We ran DFT (PBEsol) on Fe2AlSi (P4/mmm) and found that its cell volume per atom is 10.8 Å³/atom.
We ran optB88-vdW on InGaSe2Te (Cm) (remark: doubtful: it includes the strain energy of another functional's geometry) and found that its formation energy per atom is -0.40 eV/atom.
We ran DFT (PBEsol) on Mg3CdSe4 (R-3m) and found that its formation energy per atom is -1.05 eV/atom.
When FeNiAs (P-62m) is calculated with SevenNet-0 (machine-learned potential) (remark: not the ground state), the single-crystal elastic constant C44 is 8.33 GPa, the Poisson's ratio (Voigt–Reuss–Hill average) is 0.431, the longitudinal sound speed in the polycrystalline material is 3.995 km/s, the vt (polycrystal) is 1.388 km/s and the Debye characteristic temperature from elastic data is 202.5 K.
When Pr2Sn2O5S2 (I4/mmm) (on the lattice of Pr2Ti2O5S2) is calculated with DFT (PBEsol), the computed band gap Eg is 0.00 eV.
When Ti3NbN4 (Pmm2) is calculated with DFT (PBEsol), the longitudinal sound speed in the polycrystalline material is 9.198 km/s, the vt (polycrystal) is 5.369 km/s and the Debye characteristic temperature from elastic data is 827.8 K.
When Hf2CrMn3 (R-3m) is calculated with DFT (PBEsol) (remark: without LO-TO splitting), the highest optical phonon frequency at Γ is 352 cm-1.
We ran r2SCAN meta-GGA on HfZrB4 (Pmmm) and found that its DOS within ~0.2 eV of EF is 0.090 states/eV per atom, its direction-averaged ωp is 4.661 eV and its ρ0λ averaged over transport directions is 22.36 10⁻¹⁶ Ω m².
We ran r2SCAN meta-GGA on Rb2Li2CaZnSe4 (C222) (remark: without LO-TO splitting) and found that its highest optical phonon frequency at Γ is 400 cm-1.
When Ca6GeO8 (Fm-3m) is calculated with rigid-ion Morse (force field) (remark: without LO-TO splitting), the highest optical phonon frequency at Γ is 682 cm-1.
We ran DFT (PBEsol) on W2IrNi (Pmmm) and found that its cell volume per atom is 13.9 Å³/atom.
We ran N12 on ScZr4Tl (Cmmm) and found that its DOS within ~0.2 eV of EF is 1.175 states/eV per atom.